First-principles data

According to r2SCAN on HSE06 geometries, a B-on-Si substitution neighboring a B-on-Si substitution in 3C-SiC (3C polytype, charge -1, spin 1/2, about Cs symmetry, nucleus: C with 1 B at 1.67 Å and 2 Si at 1.87 Å, with the most spin) (remark: in a test radical the isotropic part was over 25% off the all-electron value) has a ¹³C Fermi contact term a of 119 MHz and a ¹³C anisotropic hyperfine parameter b (A∥ = a + 2b) of 54.3 MHz.
At the PBEsol on HSE06 geometries level, substitutional Be neighboring substitutional Mg in diamond (C) (charge +1, spin 1/2, about Cs symmetry, nucleus: C with 4 C at 1.53 to 1.54 Å, 2.38 Å from the atom with the most spin, mean of 2 alike) shows a ¹³C Fermi contact term a of 15.8 MHz, a ¹³C anisotropic hyperfine parameter b (A∥ = a + 2b) of 4.05 MHz and an atomic spin population (Voronoi partitioning) of 0.029 electrons.